Calculated properties

1. Ni3Fe2Mn [Pmma, #51], -0.75% uniaxial strain along [001]: PET-OMat-S (machine-learned potential) energy relative to the unstrained cell 0.169 meV/atom, uniaxial stress, positive in tension -0.654 GPa
2. ordered Cd0.2Zn0.8Se [I-4m2, #119], -3% uniaxial strain along [001], other dimensions held: Stillinger-Weber (force field) energy relative to the unstrained cell 6.143 meV/atom, uniaxial stress, positive in tension -2.824 GPa